Computed values

We ran optB88-vdW on a neutral Rh-on-Pt antisite defect in YRhPt (Imma) (36-atom cell) and found that its average DOS within approximately ±0.4 eV of the Fermi level is 0.746 states/eV per atom.
We ran rVV10 on Zn at the Hg position in HgInCl (I4/mmm) (10% Zn) (remark: doubtful: the k-mesh, or the interpolation on it, may be too coarse) and found that its average DOS within approximately ±0.4 eV of the Fermi level is 0.095 states/eV per atom.
When a neutral Au-on-Cu antisite in ZrAuCu4 (F-43m) (24-atom cell) is calculated with DFT-HSE06, the average DOS within approximately ±0.4 eV of the Fermi level is 0.355 states/eV per atom.
We ran DFT-r2SCAN on a neutral Sr-site vacancy in Sr3BiO6 (R-3) (40-atom cell) and found that its average DOS within approximately ±0.4 eV of the Fermi level is 1.044 states/eV per atom.
We ran MS1 on Ta2NbIn2Se6 (C2) and found that its average DOS within approximately ±0.4 eV of the Fermi level is 0.314 states/eV per atom.
We ran DFT-r2SCAN on HfTaVSi6 (P2) and found that its average DOS within approximately ±0.4 eV of the Fermi level is 0.273 states/eV per atom.
We ran AM05 on a neutral Hf-site vacancy in Ba2HfMoO6 (Fm-3m) (40-atom cell) and found that its average DOS within approximately ±0.4 eV of the Fermi level is 0.228 states/eV per atom, its spin polarization near EF is -2.54 %, its net magnetic moment of the simulation cell (spin only) is 0.580 μ_B and its highest spin moment of any atom is 0.272 μ_B.
When Ga at the S position (site 2 of 3) in V5S8 (C2/m) (3.12% Ga) is calculated with DFT-r2SCAN (remark: doubtful), the average DOS within approximately ±0.4 eV of the Fermi level is 0.509 states/eV per atom, the spin polarization near EF is 23.39 %, the net magnetic moment of the simulation cell (spin only) is 13.24 μ_B and the highest spin moment of any atom is 1.798 μ_B.
We ran DFT-r2SCAN on a neutral Si vacancy (site 1 of 7) in Ge2Si7C (R3m) (30-atom cell) and found that its average DOS within approximately ±0.4 eV of the Fermi level is 0.124 states/eV per atom.
When CoNiW2P4 (P-3m1) is calculated with M11-L, the average DOS within approximately ±0.4 eV of the Fermi level is 0.275 states/eV per atom.
When MoNiAu2 (P4mm) is calculated with DFT-r2SCAN, the average DOS within approximately ±0.4 eV of the Fermi level is 0.666 states/eV per atom.
When Au2In2SnBi (Cm) is calculated with DFT-r2SCAN, the average DOS within approximately ±0.4 eV of the Fermi level is 0.405 states/eV per atom and the alloy formation enthalpy from the R-3m parent compounds AuInBi and AuInSn is 3.723 meV/atom.
We ran TM on Nb at the Ti position (site 2 of 2) in HfZrTi2N4 (P4mm) (1 in 8) and found that its average DOS within approximately ±0.4 eV of the Fermi level is 0.388 states/eV per atom.
When Co at the Ir position in CaIrP (P2_13) (1 in 8) is calculated with N12, the average DOS within approximately ±0.4 eV of the Fermi level is 0.299 states/eV per atom.
We ran vdW-DF-cx on MoIr2Rh4Ga (P4/mmm) and found that its average DOS within approximately ±0.4 eV of the Fermi level is 0.701 states/eV per atom.
When Al substituting for In (site 2 of 2) in Ti4AuIn3 (P4/mmm) (1 in 12) is calculated with DFT-PBEsol, the average DOS within approximately ±0.4 eV of the Fermi level is 0.938 states/eV per atom.
When Pt at the Ag position in Ca2AgSi3 (Fmmm) (1 in 4) is calculated with LAK, the average DOS within approximately ±0.4 eV of the Fermi level is 0.206 states/eV per atom.
When Ge2Si3C5 (P1) is calculated with r2SCAN+SOC, the average DOS within approximately ±0.4 eV of the Fermi level is 0.115 states/eV per atom.
We ran DFT-HSE06 on P substituting for B in HfCo2B2 (I4/mmm) (1 in 10) and found that its average DOS within approximately ±0.4 eV of the Fermi level is 0.228 states/eV per atom.
We ran GAM on a neutral Mg-site vacancy in MgZr2Mo (P4/mmm) (32-atom cell) and found that its average DOS within approximately ±0.4 eV of the Fermi level is 0.981 states/eV per atom.
When Sn at the Si position (site 1 of 6) in PdNi2Si3 (P4mm) (1 in 24) is calculated with MS-B86bl, the average DOS within approximately ±0.4 eV of the Fermi level is 0.300 states/eV per atom.
We ran r2SCAN+rVV10 on CoNiCu3Al5 (P4mm) and found that its average DOS within approximately ±0.4 eV of the Fermi level is 0.201 states/eV per atom, its spin polarization near EF is 9.18 % and its highest spin moment of any atom is 0.850 μ_B.
We ran r2SCAN+rVV10 on Cr at the Mn position in MnAl12 (Im-3) (1 in 4) and found that its average DOS within approximately ±0.4 eV of the Fermi level is 0.289 states/eV per atom.
We ran DFT (LDA) on Ta2PdS6 (C2/m) and found that its average DOS within approximately ±0.4 eV of the Fermi level is 0.142 states/eV per atom.
When As substituting for Se (4-fold site) in CuBSe2 (C2/m) (1 in 16) is calculated with AM05, the average DOS within approximately ±0.4 eV of the Fermi level is 0.240 states/eV per atom.
When a neutral native Cu interstitial in Au8CuIn2 (Immm) (33-atom cell) is calculated with mBEEF, the average DOS within approximately ±0.4 eV of the Fermi level is 0.309 states/eV per atom.
When a neutral Pd-site vacancy (next to 4 La and 8 Pd) in LaZrPd6 (P4/mmm) (32-atom cell) is calculated with r2SCAN+SOC, the average DOS within approximately ±0.4 eV of the Fermi level is 0.187 states/eV per atom.
We ran TPSS on Mg6CuGa2 (P-62m) and found that its average DOS within approximately ±0.4 eV of the Fermi level is 0.386 states/eV per atom.
We ran DFT-PBEsol on Mg at the Ti position in H-phase Ti2AlC (1 in 16) and found that its average DOS within approximately ±0.4 eV of the Fermi level is 0.442 states/eV per atom.
We ran HISS on Au at the Si position in orthorhombic Co2Si (1 in 8) and found that its average DOS within approximately ±0.4 eV of the Fermi level is 0.172 states/eV per atom, its spin polarization near EF is 17.34 %, its net magnetic moment of the simulation cell (spin only) is 22.88 μ_B and its highest spin moment of any atom is 1.878 μ_B.
We ran DFT-PBEsol on TiMoCN (P6_3mc) and found that its average DOS within approximately ±0.4 eV of the Fermi level is 0.617 states/eV per atom, its spin polarization near EF is 4.31 % and its highest spin moment of any atom is 0.362 μ_B.
We ran DFT-r2SCAN on Ta substituting for Zr (next to 4 Mo and 9 Zr) in Zr5Mo (P4/mmm) (1 in 20) and found that its average DOS within approximately ±0.4 eV of the Fermi level is 1.381 states/eV per atom.